Calculated properties

We ran r²SCAN on O substituting for N (next to 6 Zr) in Zr4NbN5 (C2/m) (6.67% O) (remark: doubtful: the cells may differ in a second way, such as a distortion that only some of them made, so their differences needn't come from the stated change) and found that its density of states within about 0.4 eV of the Fermi level is 0.311 states/eV per atom.
When a neutral Pt vacancy (site 2 of 3) in Pt3S2Se4 (P3m1) (36-atom cell) is calculated with r²SCAN, the density of states within about 0.4 eV of the Fermi level is 0.287 states/eV per atom.
When monoclinic aluminum indium gallium arsenide AlInGa₄As₆ (Cm, #8) is calculated with GGA-PBEsol, the volume is 23.5 Å³ per atom.
We ran GGA-PBEsol on the (100) facet of orthorhombic platinum nickel silicide PtNiSi₂ (Pmn2₁, #31) (5.2 Å film) (remark: doubtful: it includes the strain energy of another functional's geometry) and found that its surface energy is 1.87 J/m².
We ran HSE06@PBE on the (001) facet of monoclinic GeSiO₄ (C2, #5) (19.0 Å film) and found that its theoretical band gap is 4.74 eV.
We ran PBE+D3(BJ) on an atomically thin sheet of monoclinic cadmium zinc chloride CdZnCl₄ (C2/m, #12) (1 layer) and found that its ionization potential is 7.83 eV.
When a neutral In-on-Ga antisite in In2GaPAs2 (Imm2) (30-atom cell) is calculated with GGA-PBEsol, the mean outward shift of the defect site's first shell of neighbours is 0.146 Å and the largest shift of a host atom is 0.149 Å.
We ran PET-OMat-S (machine-learned potential) on an atomically thin sheet of Bi₅SbTe₃Se₆ and found that its energy of formation is -0.30 eV per atom.
When the (11-20) surface of wurtzite CdS (P63mc) (12.6 Å film) is calculated with HSE06@PBE, the electron affinity is 4.27 eV. In experiments on CdS (P63mc), the electron affinity is 4.5 eV (n-type).
We ran LDA on the (001) surface of Be3Cu (C2/m) (6.4 Å film) and found that its surface energy is 2.42 J/m².
When an atomically thin sheet of GeS (germanium(II) sulfide) is calculated with HSE03, the theoretical widest gap near the Fermi level is 2.220 eV and the theoretical gap between filled and empty levels is 2.220 eV.
When monoclinic tungsten molybdenum carbide WMoC (P2₁/c, #14) is calculated with GGA-PBEsol, the volume is 12.2 Å³ per atom.
We ran GGA-PBEsol on the (100) facet of tetragonal TiBrCl (P4/nmm, #129) (4.6 Å film) and found that its ionization potential is 3.63 eV.
We ran GGA-PBEsol on orthorhombic Co-Ag-Cu compound CoAgCu₃ (Imm2, #44) and found that its density of states within about 0.2 eV of the Fermi level is 0.858 states/eV per atom, its spin polarisation near the Fermi level is -65.43 % and its largest spin moment on one atom is 1.524 μB.
We ran r²SCAN on the (10-10) surface of Sc5AlN6 (P31m) (5.4 Å film) and found that its electron affinity is 1.88 eV.
We ran optB88-vdW on neutral Ti on the Hf site (TiHf) (site 3 of 4) in monoclinic TiHf₄C₂N₃ (Cm, #8) (30-atom cell, from the pure elements) (remark: doubtful: it includes the strain energy of another functional's geometry) and found that its defect formation energy is 0.19 eV.
We ran GGA-PBE on the (001) facet of rock-salt lithium chloride (15.4 Å film) and found that its electron affinity is 1.11 eV.
When Na2TaNbO6 (R3) is calculated with HSE06@PBE, the theoretical band gap is 4.56 eV.
We ran GGA-PBE on the (110) facet of tetragonal Ti₂CN (P4/mmm, #123) (10.7 Å film) and found that its density of states within about 0.2 eV of the Fermi level is 0.321 states/eV per atom.
When the (001) facet of rock-salt NaCl (Fm3̄m, #225) (14.0 Å film) is calculated with GGA-PBEsol, the electron affinity is 1.69 eV. Measurements on NaCl (Fm-3m) find an electron affinity of 0.5 eV.
When BaSrF2I2 (P21/m) is calculated with SevenNet-0 (machine-learned potential) (remark: without LO-TO splitting), the top optical phonon is 321 cm⁻¹.
We ran PET-OMAD-S (machine-learned potential) on a neutral Al monovacancy (VAl) (site 2 of 3) in monoclinic ZrAl₃ (zirconium trialuminide) (C2/m, #12) (32-atom cell, Al-rich) and found that its defect formation energy is 2.09 eV.
We ran PW91 on the (100) facet of tetragonal potassium cobalt manganese arsenide KCoMnAs₂ (I4̄m2, #119) (5.7 Å film) (remark: doubtful) and found that its spin polarisation near the Fermi level is 4.65 %.
When monoclinic Ge₃Si₂C (Cm, #8) is calculated with GGA-PBEsol, the volume is 17.4 Å³ per atom.